Calculated properties

According to DFT-HSE06, Sn3O4 (space group Aea2) has a calculated energy gap of 2.32 eV. Experiment gives Sn3O4 (phase not stated) a band gap of 2.9 eV (approximate value).
According to DFT-PBE, CoRu2Ga3Ge2 (space group No. 2) has a calculated energy gap of 0.00 eV.
According to r2SCAN+rVV10, InAl2As3 (space group No. 44) has a volume of 24.3 A^3/atom.
According to r2SCAN+rVV10, Cs2AgCoF6 (space group Fm-3m) has a volume of 15.9 A^3/atom.
According to r2SCAN+rVV10, CaIn2 (space group P63/mmc) has a volume of 26.6 A^3/atom.
At the rev-vdW-DF2 level, CaPbSe2 (space group No. 166) shows a calculated density of 6.08 g/cm3 and a formation energy with respect to competing phases of 25 meV atom⁻¹.
At the derived from a calculation of effective masses (r2SCAN on HSE06+D3's structure, without spin-orbit coupling) level, In3AsSe3 (space group R3m) shows an average in-plane electron effective mass (r2SCAN) of 0.10 mₑ.
At the DFT-r2SCAN level, BaNb2O6 (space group No. 147) shows a total magnetic moment per atom of 0.00 μB/atom.
According to linear response in PBEsol, BaCd2 (space group Imma) has an electron-phonon coupling strength of 0.40.
At the DFT-r2SCAN level, LaMo2Si2B (space group P4/mmm) shows a total magnetic moment per atom of 0.00 μB/atom.
According to r2SCAN+rVV10, Sn4Se3Cl2 (space group No. 164) has an electron effective mass m* of 0.29 mₑ.
According to DFT-PBE, LaRhP (space group P63/mmc) has a volume of 20.8 A^3/atom.